DFT results

Compound & Space group & Functional & Remark & Result \\
\hline
tetragonal AsMgNi & P4/nmm, No. 129 & r2SCAN meta-GGA & metallic, and in good metals electrons carry most of the heat & K/μ 2.07; P-wave velocity V$_P$ 5.37 km/s; transverse sound velocity 2.91 km/s; average speed of sound 3.25 km/s; T$_D$ 389 K; minimum lattice thermal conductivity 1.0 W m⁻¹ K⁻¹ \\
tetragonal AuHf$_3$In$_2$ & P4/mmm, No. 123 & r2SCAN meta-GGA & - & indium electric field gradient (V$_{zz}$) -14.4 ×10²¹ V/m²; In-site field-gradient asymmetry parameter 0.00; In quadrupolar coupling magnitude 269 MHz; In NQR frequency ν$_{NQR}$ (highest line) 44.9 MHz \\
orthorhombic BrF$_2$U & Cmcm, No. 63 & r2SCAN+U & - & depth of the other spin channel's band edge below the valence band maximum 2.50 eV; energy separation between the spin-up and spin-down conduction band minima 0.78 eV \\
orthorhombic Ag$_2$Au$_3$In & Pmmn, No. 59 & r2SCAN meta-GGA & - & interband contribution to ε$_2$ at 0.5 eV 120; interband contribution to ε$_2$ at 0.75 eV 70; interband contribution to ε$_2$ at 1 eV 37; interband contribution to ε$_2$ at 1.25 eV 23; interband contribution to ε$_2$ at 1.5 eV 13; interband contribution to ε$_2$ at 2 eV 6.1 \\
tetragonal As$_4$Cu$_3$MnSr$_2$ & P$\bar{4}$m2, No. 115 & r2SCAN meta-GGA & - & average volume per atom 19 A^3/atom \\
tetragonal CaGe$_3$La$_2$Pd$_4$ & P$\bar{4}$m2, No. 115 & r2SCAN meta-GGA & - & Re(ε) at 633 nm -0.39; dielectric loss factor ε″ at 633 nm wavelength 12 \\
NaLi2MnBr6 & P1 & HSE06 hybrid DFT & - & largest absolute integrated magnetization in any Mn atomic sphere 4.00 Bohr magnetons \\
orthorhombic BrCl$_2$Ti & Amm2, No. 38 & r2SCAN+U+rVV10 & - & largest sphere-integrated spin magnetisation 0.75 Bohr magnetons; avg. spin splitting (VBM − 1 eV to VBM) 0.009 eV; average spin splitting within 1 eV above the conduction band minimum 0.006 eV; E(best non-AM order) − E(best AM order) -0.2 meV per magnetic atom \\